[DFT (r2SCAN)] ordered Sn0.5Si0.5O2 (P2, monoclinic) (remark: doubtful: it includes the strain energy of another functional's geometry): E_f = -2.24 eV atom⁻¹
[DFT (r2SCAN)] WTiO4 (Pmn21): E_f = -2.66 eV atom⁻¹
[DFT (LDA)] HfSnS2Se2 (P2/m, monoclinic), freestanding sheet, number of layers: 1 (remark: doubtful: it includes the strain energy of another functional's geometry): E_f = -0.87 eV atom⁻¹
[DFT (r2SCAN)] Cs3AgO (P6_3/mmc, hexagonal): E_f = -0.69 eV atom⁻¹